Computed values

Formula; Space group; Case; Theory; Remark; Result
NbWS2Se2; P3m1; bismuth-on-tungsten substitution, 1 in 4; rev-vdW-DF2; -; average DOS within approximately ±0.4 eV of the Fermi level 0.540 states/eV per atom
Al3B2P2As3; R3m; carbon-on-phosphorus substitution (next to 1 B), 1 in 6; PBE; -; "unit-cell edge length a 3.668 angstrom; lattice constant c 46.27 angstrom; average distance from the impurity site to its closest neighbour 1.572 angstrom; ΔV/V (per-atom volumes) -3.725 %"
C49 TiSi2; -; (001)-oriented surface, 3.6 Å film; PBE; doubtful: it includes the strain energy of another functional's geometry; γ_surf 1.78 J m⁻²
alpha-Ga2O3; R-3c; (0001) surface, 6.8 Å film; PBE0@PBE; -; VBM depth below vacuum 8.77 eV
PbSnSSe; R3m; (11-20)-oriented surface, 4.2 Å film; LDA; -; conduction band minimum below the vacuum level 3.51 eV
GaAlSb2; P3m1; (11-20)-oriented surface, 4.4 Å film; PBE; -; VBM depth below vacuum 5.20 eV
Pb3SSeTe; P3m1; (11-20)-oriented surface, 6.6 Å film; PBE; -; VBM depth below vacuum 4.64 eV
Pd5InP; P4/mmm; arsenic-on-phosphorus substitution, 25% As; PBEsol; -; average DOS within approximately ±0.4 eV of the Fermi level 0.212 states/eV per atom
MoPBr; P6_3mc; -; optB88-vdW; doubtful: it includes the strain energy of another functional's geometry; formation enthalpy -0.36 eV atom⁻¹
KLaC2O6; Cm; (010)-oriented surface, 5.2 Å film; PBEsol; -; conduction band minimum below the vacuum level 2.08 eV
MnNiTe2; R3m; two-dimensional structure, 3 layers; rev-vdW-DF2; -; magnetization M 0.85 μ_B/atom
AgBiO2; C2/m; (010) surface, 8.8 Å film; PBEsol; -; "mean nearest-neighbor separation 2.063 angstrom; slab thickness d between the centres of the outermost atoms 7.049 angstrom; closest atom–atom distance 1.998 angstrom"